With HSEsol, we obtain for a (100)-oriented ZnTeO4 surface [Pnma, orthorhombic] (14.6 Å slab) a calculated Eg of 0.0 eV.
Calculations on a neutral missing phosphorus atom (next to 1 Al, 2 Ga and 1 In) in ordered In0.4Ga0.4Al0.2P [Cm, monoclinic] (periodic cell with 30 atoms) with PBEsol (remark: doubtful) yield a total magnetic moment per cell of 0.332 μ_B and a maximum spin magnetic moment on a single atom of 0.038 μ_B.
Calculations on a neutral boron interstitial in NiCo2Ge2 [P3m1, trigonal] (periodic cell with 30 atoms) with LDA yield a density of states N(E) averaged over approximately EF ± 0.4 eV of 0.787 states/eV per atom.
Calculations on a neutral missing zinc atom (site 1 of 2) in CdZn2S3 [P3m1, trigonal] (24-site supercell, all Δμ = 0 relative to the elemental phases) with PBE yield an E_f of 4.0 eV.
With PBE+D3(BJ), we obtain for a sheet of ReSTe [R3m] (2 layers) a cleavage energy Ecl of 0.7 J m⁻².
Calculations on a cadmium dopant on an indium site (site 1 of 2) in gamma-indium monoselenide [R3m, rhombohedral] (1/14 substitution) with PET-OMat-S+D3(BJ) (machine-learned potential) yield an energy of substitution of 0.4 eV.
With PBE, we obtain for ordered W0.5Mo0.5S1.5Se0.5 [Cm, monoclinic] a calculated largest energy gap near the Fermi level of 0.778 eV and a calculated occupied-unoccupied gap of 0.778 eV.
With PBEsol, we obtain for a selenium dopant on a sulfur site (next to 3 Sn) in ZrSn3S8 [R-3m, rhombohedral] (1/16 substitution) a unit-cell edge length a of 7.356 Å, a lattice constant c of 17.86 Å, a mean dopant–neighbour distance over the 3 closest atoms of 2.672 Å and a per-atom volume change ΔV/V0 of 0.933 %.